Calculated properties

At the HSE06 + one-dimensional multiphonon theory level, S_O in m-ZrO2 (on O bonded to 3 Zr at 2.09 Å on average, magnetization 0 μB per cell at charge 0 and 1 μB per cell at charge -1) (remark: from an extrapolated curve; near or past the s-wave limit, so it only shows fast capture; such values missed their lab check badly, and real capture can be far faster) shows a direct multiphonon-emission cross section for conduction-band electron capture at 300 K, q = 0 of 7.3e-15 cm², a direct multiphonon-emission cross section for conduction-band electron capture at 150 K, q = 0 of 5.4e-15 cm², a direct multiphonon-emission cross section for conduction-band electron capture at 450 K, q = 0 of 9.5e-15 cm², a direct multiphonon rate coefficient for electron capture at T = 300 K into the defect with initial charge q = 0 of 4.9e-08 cm³/s and an activation energy of the electron capture cross-section near 300 K, charge state 0 of 0.02 eV.
At the HISS + one-dimensional multiphonon theory with HSE06 coupling level, interstitial F next to interstitial H in monoclinic HfO2 in P21/c (net spin 1 μB at charge -1 and 0 μB at charge -2, in a metastable form at charge -1) (remark: one charge is never the lowest (negative U); the pair isn't bound at some charges; depends on where the coupling is taken; such values missed their lab check badly, and real capture can be far faster) shows a direct multiphonon-emission cross section for conduction-band electron capture at 300 K, q = -1 of 4.8e-20 cm².
At the HISS + one-dimensional multiphonon theory with HSE06 coupling level, Mg_Si in beta-Si3N4 (total magnetic moment 1 μB for q = -1 and 0 μB for q = -2) (remark: from an extrapolated curve; near or past the s-wave limit, so it only shows fast capture; such values missed their lab check badly, and real capture can be far faster) shows a σp(T = 300 K) for direct multiphonon capture of a hole at a defect of charge -2 of 8.1e-15 cm².
At the r²SCAN + one-dimensional multiphonon theory with HSE06 coupling level, As_In in CuAu-I ordered In0.5Ga0.5As in P-4m2 (total magnetic moment 0 μB for q = +2 and 1 μB for q = +1) (remark: such values missed their lab check badly, and real capture can be far faster) shows a direct multiphonon-emission cross section for conduction-band electron capture at 300 K, q = +2 of 3.3e-13 cm².
According to DD-r²SCAN + one-dimensional multiphonon theory with HSE06 coupling, Mn_Si in 4H-SiC in P63mc (k configuration on the Si sublattice, M(q = 0) = 3 μ_B, M(q = -1) = 4 μ_B) (remark: from an extrapolated curve; other routes probably dominate; such values missed their lab check badly, and real capture can be far faster) has a direct multiphonon-emission cross section for conduction-band electron capture at 300 K, q = 0 of 1.4e-22 cm² and a σp(T = 300 K) for direct multiphonon capture of a hole at a defect of charge -1 of 2.2e-20 cm².
At the HSE06 + one-dimensional multiphonon theory level, interstitial Pt in wurtzite GaN in P63mc (net spin 1 μB at charge +1 and 0 μB at charge 0) (remark: such values missed their lab check badly, and real capture can be far faster) shows a σp(T = 300 K) for direct multiphonon capture of a hole at a defect of charge 0 of 8.6e-18 cm², a σp(T = 150 K) for direct multiphonon capture of a hole at a defect of charge 0 of 6.1e-18 cm², a σp(T = 450 K) for direct multiphonon capture of a hole at a defect of charge 0 of 1.4e-17 cm², a Cp (300 K, direct multiphonon capture, defect charge q = 0 before capture) of 8.6e-11 cm³/s and an activation energy of the hole capture cross section near 300 K for charge state 0 of 0.02 eV.
At the HSE06 + one-dimensional multiphonon theory level, the (Mg_Si–Sn_Si) defect complex in low quartz (SiO2) (total magnetic moment 0 μB for q = 0 and 1 μB for q = -1) (remark: it has rearranged away from the named sites; a lower electronic state was found; the carrier moves to other atoms on the way, and a lower barrier may exist; one vibration describes it poorly; such values missed their lab check badly, and real capture can be far faster) shows a direct multiphonon-emission cross section for conduction-band electron capture at 300 K, q = 0 of 8.2e-17 cm², a direct multiphonon-emission cross section for conduction-band electron capture at 150 K, q = 0 of 5.5e-17 cm², a direct multiphonon-emission cross section for conduction-band electron capture at 450 K, q = 0 of 1.3e-16 cm², a direct multiphonon rate coefficient for electron capture at T = 300 K into the defect with initial charge q = 0 of 1.4e-09 cm³/s and an activation energy of the electron capture cross-section near 300 K, charge state 0 of 0.02 eV.
According to HSE06 + one-dimensional multiphonon theory, W on Si's site in diamond cubic Si in Fd-3m (net spin 2 μB at charge 0 and 1 μB at charge -1) (remark: such values missed their lab check badly, and real capture can be far faster) has a direct multiphonon-emission cross section for conduction-band electron capture at 300 K, q = 0 of 2.4e-15 cm², a direct multiphonon-emission cross section for conduction-band electron capture at 150 K, q = 0 of 4.1e-15 cm², a direct multiphonon-emission cross section for conduction-band electron capture at 450 K, q = 0 of 1.7e-15 cm², a direct multiphonon rate coefficient for electron capture at T = 300 K into the defect with initial charge q = 0 of 5e-08 cm³/s and an activation energy of the electron capture cross-section near 300 K, charge state 0 of -0.02 eV.
At the HISS + one-dimensional multiphonon theory with HSE06 coupling level, the (Li_Zn–Vac_In) defect complex in monoclinic indium gallium zinc oxide (InGaZnO4) in P2/m (ordered-cation cell, In site, coordination number 6 (O), d_avg = 2.19 Å, M = 2 μB (q = -2), M = 1 μB (q = -3)) (remark: one charge is never the lowest (negative U); the pair isn't bound at some charges; from an extrapolated curve; near or past the s-wave limit, so it only shows fast capture; such values missed their lab check badly, and real capture can be far faster) shows a σp(T = 300 K) for direct multiphonon capture of a hole at a defect of charge -3 of 8.7e-15 cm².
At the r²SCAN + one-dimensional multiphonon theory with HSE06 coupling level, Y_Si in zinc blende Si0.5Ge0.5 (ordered alloy, total magnetic moment 0 μB for q = +1 and 1 μB for q = 0) (remark: one vibration describes it poorly; such values missed their lab check badly, and real capture can be far faster) shows a σp(T = 300 K) for direct multiphonon capture of a hole at a defect of charge 0 of 5.6e-16 cm².
At the HISS + one-dimensional multiphonon theory with HSE06 coupling level, Vac_Ga in monoclinic Ga2O3 (Ga sublattice position coordinated by 4 O atoms, mean separation 1.84 Å, total spin magnetization 2 μB (charge state -1), 1 μB (charge state -2), metastable state of the -2 defect) (remark: one charge is never the lowest (negative U); from an extrapolated curve; such values missed their lab check badly, and real capture can be far faster) shows a direct multiphonon-emission cross section for conduction-band electron capture at 300 K, q = -1 of 1.1e-19 cm².
According to HSE06 + one-dimensional multiphonon theory, P_O in B1 MgO (total magnetic moment 0 μB for q = +5 and 1 μB for q = +4) (remark: it has rearranged away from the named sites; one charge is never the lowest (negative U); an unsure charge correction; the carrier changes its orbital on the way; one vibration describes it poorly; from an extrapolated curve; other routes probably dominate; depends on where the coupling is taken; such values missed their lab check badly, and real capture can be far faster) has a direct multiphonon-emission cross section for conduction-band electron capture at 300 K, q = +5 of 1.3e-21 cm², a direct multiphonon-emission cross section for conduction-band electron capture at 150 K, q = +5 of 9.2e-22 cm², a direct multiphonon-emission cross section for conduction-band electron capture at 450 K, q = +5 of 5.1e-21 cm², a direct multiphonon rate coefficient for electron capture at T = 300 K into the defect with initial charge q = +5 of 2.6e-14 cm³/s and an activation energy of the electron capture cross-section near 300 K, charge state +5 of 0.06 eV.